DFT results

Crystal  Symmetry  Theory  Result
Sr2ScGaSe5  Cmc21  r2SCAN+rVV10  phonon cutoff frequency 303 cm-1; highest Γ-point LO phonon wavenumber 301 cm-1; phonon band centre 142 cm-1; Debye temperature ΘD based on the mean phonon frequency ⟨ω⟩ 272 K; maximum phonon gap width Δω_max 0 cm-1; zero-point energy 26.3 meV atom⁻¹
TbWB4  Pbam, No. 55  DFT (r2SCAN)  high-frequency dielectric constant ε∞ 30.1; ionic dielectric constant 5.72; real part of the refractive index 5.49; n_max − n_min 0.586; optical reflectivity at photon energies below Eg 0.478; electronic polarisability 13.8 Å³ per formula unit